When the reaction Zn* + F* + Hdmae(g) → Zn(dmae)* + HF(g) (dmae = 2-dimethylaminoethoxide) at a top Zn atom (originally bonded to 5 F) on ZnF2(110) (1.65 nm² cell) is calculated with RPBE//r2SCAN+rVV10 (remark: not checked against measurements), the reaction energy of the ligand uptake step is 0.10 eV. We ran HSE06-D3(BJ)//r2SCAN+rVV10 on the reaction La(OH)2* + F* + H2O(g) → La(OH)3* + HF(g) at a top La atom (originally bonded to 9 F) on LaF3(0001) (lateral cell area of 1.33 nm²) (remark: not checked against measurements) and found that its reaction energy of the ligand uptake step is 0.68 eV. We ran rev-vdW-DF2//r2SCAN+rVV10 on the reaction Zr(C2H5)* + F* + C2H6(g) → Zr(C2H5)2* + HF(g) at a top Zr atom (originally bonded to 6 F; already out on the surface, 6.4 Å from its lattice site) on fluorinated m-ZrO2(-111) with 18.0 F/nm² (rebuilt surface geometry, in-plane cell area 1.33 nm²) (remark: not checked against measurements; includes a rearrangement of the surface; the surface has many rebuilt forms, and lower ones may exist; the surface is metastable, as it has a lower form) and found that its reaction energy of the ligand uptake step is 2.36 eV. When the reaction Cu(OiPr)* + Cl* + iPrOH(g) → Cu(OiPr)2* + HCl(g) at a top Cu atom (originally bonded to 4 Cl) on CuCl2(001) (lateral cell area of 1.67 nm²) is calculated with r2SCAN+rVV10 (remark: not checked against measurements; a lower magnetic state may exist; a state may be metastable), the reaction energy of the ligand uptake step is 1.01 eV. When the reaction Cr(HCOO)* + HCOOH(g) → Cr(HCOO)2* + H* (on O) at a top Cr atom (originally bonded to 5 O) on bare Cr2O3(01-12) surface (lateral cell area of 1.32 nm²) is calculated with ωB97M-V//r2SCAN+rVV10 (remark: not checked against measurements; a state may be metastable), the reaction energy of the ligand uptake step is -1.80 eV. When the reaction SnH3* + F* + H2(g) → SnH4* + HF(g) at a top Sn atom (originally bonded to 5 O and 1 F) on fluorinated (110)-oriented rutile SnO2 with a surface fluorine concentration of 9.3 atoms nm⁻² (lateral cell area of 1.29 nm²) is calculated with HSE06-D3(BJ)//r2SCAN+rVV10 (remark: not checked against measurements; a state may be metastable; sensitive to the slab's thickness; the last uptake includes an O atom's return to its site), the reaction energy of the ligand uptake step is 0.95 eV. When the reaction Al* + F* + HCOOH(g) → Al(HCOO)* + HF(g) at a top Al atom (originally bonded to 6 F) on alpha-AlF3 (01-12), 6-fold coordinated site (lateral cell area of 1.92 nm²) is calculated with rev-vdW-DF2//r2SCAN+rVV10 (remark: not checked against measurements), the reaction energy of the ligand uptake step is -0.97 eV. We ran r2SCAN+rVV10 on the reaction Ga(NMe2)* + F* + Ga(NMe2)3(g) → Ga(NMe2)2* + GaF(NMe2)2(g) at a top Ga atom (originally bonded to 3 N and 3 F) on (0001) surface of GaN with an F : top-Ga ratio of 3 : 4 (lateral cell area of 1.40 nm²) (remark: not checked against measurements; a state may be metastable; the polar slab has an unscreened field) and found that its reaction energy of the ligand uptake step is -0.38 eV. When the reaction CrCl* + F* + SiCl4(g) → CrCl2* + SiFCl3(g) at a top Cr atom (originally bonded to 5 F) on CrF3(01-12) at its fivefold site (lateral cell area of 1.27 nm²) is calculated with RPBE//r2SCAN+rVV10 (remark: not checked against measurements; a state may be metastable), the reaction energy of the ligand uptake step is -0.05 eV. When the reaction Sn* + F* + CF3COOH(g) → Sn(CF3COO)* + HF(g) at a top Sn atom (originally bonded to 6 F) on SnF4(001) (lateral cell area of 1.65 nm²) is calculated with ωB97M-V//r2SCAN+rVV10 (remark: not checked against measurements), the reaction energy of the ligand uptake step is 0.05 eV. We ran RPBE//r2SCAN+rVV10 on the reaction Al* + F* + Si(CH3)3(OCH3)(g) → Al(OCH3)* + SiF(CH3)3(g) at a top Al atom (originally bonded to 3 F and 3 O) on fluorinated α-Al2O3(0001), θ(F) = 10.2 nm⁻² (rebuilt surface geometry, in-plane cell area 1.37 nm²) (remark: not checked against measurements; the surface has many rebuilt forms, and lower ones may exist) and found that its reaction energy of the ligand uptake step is -0.77 eV. When the reaction Zr(NMe2)2* + F* + HNMe2(g) → Zr(NMe2)3* + HF(g) at the added Zr atom (originally bonded to 6 F) on β-ZrF4(100) with one ZrF4 adunit (lateral cell area of 1.54 nm²) is calculated with rev-vdW-DF2//r2SCAN+rVV10 (remark: not checked against measurements; a state may be metastable), the reaction energy of the ligand uptake step is 0.44 eV. When the reaction Zr(PEt3)* + PEt3(g) → Zr(PEt3)2* at the added Zr atom (originally bonded to 6 F) on β-ZrF4(100) with one ZrF4 adunit (lateral cell area of 1.54 nm²) is calculated with r2SCAN+rVV10 (remark: not checked against measurements; a state may be metastable; crowded by its periodic images), the reaction energy of the ligand uptake step is -1.25 eV. We ran r2SCAN+rVV10 on the reaction Y* + F* + Si(CH3)3(OCH3)(g) → Y(OCH3)* + SiF(CH3)3(g) at a top Y atom (originally bonded to 3 O and 3 F) on Y2O3(111) (bixbyite, Ia-3, fluorinated surface, 3.1 F/nm²) (lateral cell area of 1.94 nm²) (remark: not checked against measurements) and found that its reaction energy of the ligand uptake step is 0.02 eV. We ran r2SCAN+rVV10 on the reaction Ti(dmae)* + Hdmae(g) → Ti(dmae)2* + H* (on O) (dmae = 2-dimethylaminoethoxide) at a top Ti atom (originally bonded to 5 O) on (110) face of rutile TiO2 without adsorbates (lateral cell area of 1.15 nm²) (remark: not checked against measurements; a state may be metastable; crowded by its periodic images; sensitive to the slab's thickness) and found that its reaction energy of the ligand uptake step is -0.48 eV. When the reaction Sr* + F* + HNMe2(g) → Sr(NMe2)* + HF(g) at a top Sr atom (originally bonded to 7 F) on SrF2(111) (1.29 nm² cell) is calculated with r2SCAN+rVV10 (remark: not checked against measurements), the reaction energy of the ligand uptake step is 2.22 eV. When the reaction Ga(OH)2* + F* + H2O(g) → Ga(OH)3* + HF(g) at a top Ga atom (originally bonded to 5 F) on GaF3(01-12) at its fivefold site (lateral cell area of 2.01 nm²) is calculated with r2SCAN+rVV10 (remark: not checked against measurements), the reaction energy of the ligand uptake step is 0.09 eV. We ran HSE06-D3(BJ)//r2SCAN+rVV10 on the reaction In(SCH3)* + F* + CH3SH(g) → In(SCH3)2* + HF(g) at a top In atom (originally bonded to 6 F) on InF3(01-12) (lateral cell area of 1.17 nm²) (remark: not checked against measurements) and found that its reaction energy of the ligand uptake step is -0.10 eV. We ran HSE06-D3(BJ)//r2SCAN+rVV10 on the reaction Mn(acnac)* + Cl* + Hacnac(g) → Mn(acnac)2* + HCl(g) (acnac = 4-iminopent-2-en-2-olate) at a top Mn atom (originally bonded to 5 Cl) on MnCl2(10-14) (lateral cell area of 1.58 nm²) (remark: not checked against measurements) and found that its reaction energy of the ligand uptake step is 0.46 eV. When the reaction Cu* + Cl* + Hhfac(g) → Cu(hfac)* + HCl(g) at a top Cu atom (originally bonded to 3 Cl) on CuCl(110) (lateral cell area of 1.60 nm²) is calculated with RPBE//r2SCAN+rVV10 (remark: not checked against measurements; the whole slab distorted, so it may not be the real surface), the reaction energy of the ligand uptake step is 1.44 eV. When the reaction Fe* + F* + HBr(g) → FeBr* + HF(g) at a top Fe atom (originally bonded to 5 F) on FeF3(01-12) at its fivefold site (lateral cell area of 1.33 nm²) is calculated with r2SCAN+rVV10 (remark: not checked against measurements; a state may be metastable), the reaction energy of the ligand uptake step is -0.27 eV. We ran RPBE//r2SCAN+rVV10 on the reaction Hf* + F* + Sn(acac)2(g) → Hf(acac)* + SnF(acac)(g) at a top Hf atom (originally bonded to 6 F) on HfF4(-111) (lateral cell area of 1.78 nm²) (remark: not checked against measurements) and found that its reaction energy of the ligand uptake step is -0.44 eV. We ran rev-vdW-DF2//r2SCAN+rVV10 on the reaction In(dmae)2* + F* + Hdmae(g) → In(dmae)3* + HF(g) (dmae = 2-dimethylaminoethoxide) at a top In atom (originally bonded to 3 O and 3 F) on fluorinated bixbyite In2O3(111), with 3.4 F per nm² (1.78 nm² cell) (remark: not checked against measurements; a state may be metastable; crowded by its periodic images) and found that its reaction energy of the ligand uptake step is 0.12 eV. When the reaction Co* + NH3(g) → Co(NH3)* at the added Co atom (originally bonded to 4 Cl) on CoCl2(10-14) surface with one added formula unit of CoCl2 (lateral cell area of 1.49 nm²) is calculated with RPBE//r2SCAN+rVV10 (remark: not checked against measurements; its electronic state is in doubt), the reaction energy of the ligand uptake step is -1.02 eV. We ran rev-vdW-DF2//r2SCAN+rVV10 on the reaction Ni* + F* + Zn(C2H5)2(g) → Ni(C2H5)* + ZnF(C2H5)(g) at a top Ni atom (originally bonded to 5 F) on NiF2(110) (lateral cell area of 1.20 nm²) (remark: not checked against measurements) and found that its reaction energy of the ligand uptake step is 0.12 eV. When the reaction Ge* + Hacac(g) → Ge(acac)* + H* (on O) at a top Ge atom (originally bonded to 5 O) on (110) face of rutile GeO2 without adsorbates (lateral cell area of 1.43 nm²) is calculated with RPBE//r2SCAN+rVV10 (remark: not checked against measurements; sensitive to the slab's thickness), the reaction energy of the ligand uptake step is -0.40 eV. When the reaction Ga* + Hdmae(g) → Ga(dmae)* + H* (on O) (dmae = 2-dimethylaminoethoxide) at a top Ga atom (originally bonded to 3 O) on clean (010) facet of β-Ga2O3 (lateral cell area of 1.37 nm²) is calculated with RPBE//r2SCAN+rVV10 (remark: not checked against measurements; the surface is metastable, as it has a lower form), the reaction energy of the ligand uptake step is -2.27 eV. We ran HSE06-D3(BJ)//r2SCAN+rVV10 on the reaction La(OH)2* + Cl* + H2O(g) → La(OH)3* + HCl(g) at a top La atom (originally bonded to 8 Cl) on LaCl3(10-10) (lateral cell area of 1.96 nm²) (remark: not checked against measurements) and found that its reaction energy of the ligand uptake step is 0.70 eV. When the reaction Ni* + NMe3(g) → Ni(NMe3)* at the added Ni atom (originally bonded to 4 Cl) on NiCl2(10-14) surface with one added formula unit of NiCl2 (lateral cell area of 1.44 nm²) is calculated with ωB97M-V//r2SCAN+rVV10 (remark: not checked against measurements), the reaction energy of the ligand uptake step is -2.07 eV. We ran HSE06-D3(BJ)//r2SCAN+rVV10 on the reaction YBr2* + F* + HBr(g) → YBr3* + HF(g) at a top Y atom (originally bonded to 8 F) on YF3(010) (1.66 nm² cell) (remark: not checked against measurements) and found that its reaction energy of the ligand uptake step is -0.06 eV. We ran ωB97M-V//r2SCAN+rVV10 on the reaction Si(SCH3)3* + CH3SH(g) → Si(SCH3)4* + H* (on O) at a top Si atom (originally bonded to 4 O) on amorphous SiO2 bearing 1.4 free OH groups per nm² (lateral cell area of 1.45 nm²) (remark: not checked against measurements; a state is an ion pair, not a neutral adsorbed molecule; a state may be metastable; one patch of a glass that a learned potential made; the site is in a strained three-membered ring; the surface is metastable, as it has a lower form) and found that its reaction energy of the ligand uptake step is -0.08 eV. When the reaction CuCl2(PMe3)* + PMe3(g) → CuCl2(PMe3)2* at a top Cu atom (originally bonded to 3 O) on bare CuO(111) surface (lateral cell area of 1.39 nm²) is calculated with r2SCAN+rVV10 (remark: not checked against measurements; a state is an ion pair, not a neutral adsorbed molecule; a state may be metastable; an electron also moves, which the equation doesn't show; r2SCAN+rVV10 distorts this crystal's cell), the reaction energy of the ligand uptake step is -0.84 eV.